## wurtzite AlN in P63mc, interstitial Ni, charge +2, 2 unpaired electrons, no free-carrier scattering, 1e20 defects/cm³, averaged over directions
r²SCAN + T-matrix and Boltzmann transport results
remark: this method missed its lab check on dopants that give free carriers; the defect's scattering is probably a little low; leaves out scattering by the defect's spin or reorientation
LTC at 300 K with the defect modelled as massless and altering only the interatomic force constants: 221 W/m-K

## gas-phase dissociative ionization e⁻ + CoCp(CO)(PH3) → CoCp(CO) + PH3⁺ + 2 e⁻
B2GP-PLYP-D3(BJ)//ωB97X-D3(BJ) results
remark: not checked against measurements; the double hybrid and the other functionals disagree
0 K thermochemical limit for the reaction: 11.75 eV

## O2(ads) on Rh(111)
optB88-vdW//rev-vdW-DF2 results
remark: the same calculation in rev-vdW-DF2 missed its lab check on binding energies; some starts fell apart, so it may be short-lived
ΔG_ads (harmonic approximation, 200 °C, 10 Pa): -0.51 eV
ΔG_ads (harmonic approximation, 300 °C, 10 Pa): -0.26 eV
ΔG_ads (harmonic approximation, 400 °C, 10 Pa): -0.02 eV

## polar orthorhombic (Pca21) ZrO2 with Al on 3.12% of the cation sites, Ga on 3.12% of the cation sites and compensating vacancies on 1.56% of the O sites, stress-free, one quasi-random Zr30AlGaO63 cell, single domain, axis 1 the long one and 3 along the polarization as counted from fluorite
PBEsol results
remark: not checked against measurements; functionals disagree widely
piezoelectric stress coefficient e33: -1.58 C m⁻²

## the aqueous reaction CH3COOH + Si(OH)(NH2)2(NHSiH3) → Si(OH)(NH2)2(OC(O)(CH3)) + SiH3(NH2), undissociated molecules at 1 mol/L in pure water, no explicit solvent
r²SCAN-D4/SMD//B3LYP-D4 results
remark: checked against only a few measurements
ΔG_rxn at 25 °C: -26.2 kJ mol⁻¹

## gaseous LuI, name: lutetium monoiodide
ωB97X-D3(BJ) results
Hirshfeld charge on Lu: 0.26 e
Hirshfeld charge on I: -0.26 e

## Nb-doped InGaZnO4 (R3m, 11.1% of Ga sites substituted, 1.4×10²¹ cm⁻³), crystal with Ga and Zn in separate layers, periodic array of neutral dopants, at the undoped r2SCAN lattice, site symmetry m, no spin-orbit coupling
TASK on r²SCAN geometries results
remark: not checked against measurements; another form is close in energy, and other methods may prefer it
mean energy of the third-lowest majority-spin Nb d level in the conduction band (above the valence band edge): 4.45 eV
bottom of the third-lowest majority-spin Nb d level in the conduction band (above the valence band edge): 4.00 eV
top of the third-lowest majority-spin Nb d level in the conduction band (above the valence band edge): 4.86 eV
filling of the third-lowest majority-spin Nb d level in the conduction band: 0.0 %
share on Nb of the third-lowest majority-spin Nb d level in the conduction band: 60 %

## beta-silicon nitride, Au substituting for Si (Au_Si), charge 0, spin 1/2, about C1 symmetry, nucleus: N with 3 Si at 1.73 to 1.74 Å, 2.67 Å from the atom with the most spin
HSE06 results
remark: the ground state is unsure
¹⁴N HFC principal value Aii (lowest in magnitude): 1.93 MHz
nitrogen-14 hyperfine interaction tensor eigenvalue with the middle absolute value: 1.99 MHz
largest-magnitude principal value of the ¹⁴N hyperfine tensor: 7.17 MHz
core polarisation term of the ¹⁴N isotropic HFCC: -1.58 MHz

## C on O's site with added F near the interface of amorphous SiO2 on amorphous InGaZnO4 (model 2), 6.6 Å into the amorphous InGaZnO4 from interface 1
HISS results
remark: one site in one model; includes a wider rearrangement of the stack; an unsure charge correction; not checked against measurements
dissociation energy for release of a free F atom, defect charge q = +3 in both initial and final states: 6.02 eV
fluorine binding energy (positive when bound, relative to the free atom) for EF at the top of the valence band of amorphous InGaZnO4: 1.09 eV
energy required to remove the F atom to a free atom, with the Fermi level at midgap of amorphous InGaZnO4: 2.86 eV
E_bind of F (isolated-atom reference, positive = stable against loss of the atom), EF at the amorphous InGaZnO4 CBM: 2.53 eV

## gas-phase ion-pair formation e⁻ + SiH2(thf) → SiH(thf)⁺ + H⁻ + e⁻, thf: tetrahydrofuran
CCSD(T)//ωB97X-D3(BJ) results
remark: not checked against measurements
0 K thermochemical limit for the reaction: 8.20 eV

## polar dissociation of an isolated MoFCl2 molecule to MoFCl⁺ and Cl⁻ by electron impact
PBE0-D3(BJ)//ωB97X-D3(BJ) results
remark: not checked against measurements
0 K thermochemical limit for the reaction: 9.27 eV

## single gas-phase pair of neutral K and V atoms, lowest electronic state found, classical scattering by the repulsive part of the potential, by centre-of-mass energy
scalar-relativistic CCSD(T) results
remark: not checked against measurements; less sure, as one determinant describes the pair poorly
cross section for momentum transfer at an energy of 100 eV: 3.37 Å²
cross section for momentum transfer at an energy of 300 eV: 1.92 Å²
cross section for momentum transfer at an energy of 1000 eV: 0.958 Å²
cross section for momentum transfer at an energy of 3000 eV: 0.441 Å²

## a-SiO2 with 4.1 OH/nm², etch step (*O)3Si(OH) + HF(g) + MeOH(g) → (*O)3SiF + CH3OH(g) + H2O(g) (HF replacing OH, with MeOH as the proton's relay), at a site where one Si atom starts bonded to O at 1.59, O at 1.61, O at 1.64, O at 1.65 Å, 1.45 nm² cell
ωB97M-V//r²SCAN+rVV10 results
remark: not checked against measurements; one patch of a glass that a learned potential made; one site of one small amorphous model; the surface is metastable, as it has a lower form
coadsorption energy of the two molecules before reaction (negative = bound): -1.33 eV
overall reaction energy, separated reactants to separated products: -0.11 eV
overall reaction energy at the most favorable site found, separated reactants to separated products: -0.29 eV
final-state energy before desorption, relative to the separated reactants: -0.92 eV

## a-HfO2 (6.7 OH/nm²), reaction O-H* + Hf(MeCp)2Me(OMe) → O-Hf(MeCp)2Me* + MeOH (Hf(MeCp)2Me(OMe) = methoxo(methyl)bis(methylcyclopentadienyl)hafnium) at a full inhibitor layer of butanethiol (bound by BuSH + OH* → C4H9S* + H2O; 3.3 per nm²), 1.19 nm² cell
optB88-vdW//r²SCAN+rVV10 results
remark: not checked against measurements; a surface atom is drawn up, over an unknown barrier; one patch of a glass that a learned potential made; other bonds change too; the separated products may be too high
overall reaction energy, separated reactants to separated products: 0.43 eV

## a free-standing (-111) film of 6 cation layers cut from monoclinic (P21/c) HfO2, bare, doped with 1 Be for Hf and 1 O vacancy per 44 Å² cell, dopants in the second cation layer
one-shot HSE06 on r²SCAN+rVV10 orbitals and geometries results
remark: not checked against measurements
solution energy (taking up wurtzite BeO and giving off monoclinic HfO2): 2.485 eV per Be

## Cu2O(100) with 5.6 bridging OH per nm² (a model of copper's native oxide), reaction [C5H7O2]* + MoCl5 → Cl* + [C5H7O2]MoCl4* at a full inhibitor layer of acetylacetone (enol) (bound by Hacac + OH* → C5H7O2* + H2O; 2.8 per nm²), less one molecule per cell,, 1.43 nm² cell
rev-vdW-DF2//r²SCAN+rVV10 results
remark: not checked against measurements; its electronic state is in doubt; other bonds change too
reaction energy from the separated reactants to the adsorbed products: -1.04 eV

## rutile titania, vacancy–H defect pair (V_Ti–H_i), charge -3, atom: O with 2 Ti at 1.80 to 1.81 Å, 2.1 Å from the defect
r2SCAN results
O Bader charge q (ground state): -1.03 e
Δq_Bader(O) relative to the pristine bulk: 0.14 e

## Mo(CH2CHCHCH2)(CH2CHCHCH)(a) → Mo(CH2CHCHCH2)(a) + CH2CHCHCH(a) on the molybdenum (110) surface
rev-vdW-DF2 results
remark: this method puts whole depositions too far uphill
energy change of the surface reaction, each species adsorbed on its own: -0.14 eV

## silicon in Fd-3m, substitutional N on the Si site at the interstitial-type Frank partial dislocation, Burgers vector 1/3⟨111⟩, line along ⟨110⟩, fault plane (111), core structure: 5/7 ring, with every atom fourfold, one defect per 15.4 Å of line
HSE06 on r²SCAN geometries results
remark: the same calculation in r2SCAN missed its lab check
Eb to the dislocation (q = 0, Eb > 0 attractive): 2.47 eV
Eb to the dislocation (q = +1, Eb > 0 attractive): 2.28 eV

## Ni substituting for Al at the coincidence interface of NiAl(110) with bcc Ta(110), one antisite atom per 0.70 nm², matched at 2:3 surface cells, rotated by 0°, Ta strained by 0.1% and 0.1%
RPBE results
remark: not checked against measurements; an idealized interface, with no sites tried inside the Ta
energy of the solute at its most stable segregation site minus that on a substitutional site in bulk NiAl: -0.28 eV

## a-InGaZnO4 at a low density of 5.53 g/cm³, Zn atom (bonded to 4 O; 3.09 Å from the defect) at interstitial H (charge -1; as H on metal; nearest metals Ga at 1.6 Å, Zn at 2.0 Å, Ga at 2.6 Å, Zn at 3.1 Å and In at 3.2 Å)
r2SCAN results
remark: such values missed their lab check; a learned potential made the glass; usually not the lowest form at this charge
⁶⁷Zn quadrupole coupling C_Q (eQV_zz/h): 18.8 MHz
quadrupolar asymmetry parameter ηQ: 0.65

## cristobalite-like germanium diselenide in I-42d, C substituting for Se (C_Se)
r²SCAN+rVV10 with HSE06 band edges results
remark: a further charge may be stable
upper limit of the stable charge-state range: 0.00 e
q_min (lowest stable charge state): -2 e

## clean β-Ga2O3(010), reaction SiMe3(NMe2) → SiMe3* + NMe2* (dissociative adsorption), 1.37 nm² cell
ωB97M-V//r²SCAN+rVV10 results
remark: r2SCAN+rVV10 missed its lab check on barriers
activation energy with respect to the adsorbed reactant: 0.68 eV
TS energy vs. separated reactants: -1.43 eV
ΔE‡_rev: 2.17 eV

## diffusion of the interstitial O along the Σ5 (310)[001] symmetric tilt grain boundary in CsCl-type NiAl
r2SCAN results
remark: not checked against measurements
Em along [001]: 1.07 eV
Em along [1-30]: 1.81 eV
excess migration barrier over bulk for the easiest direction: 1.01 eV
migration barrier in the easiest direction minus the bulk's, plus the segregation energy: -1.09 eV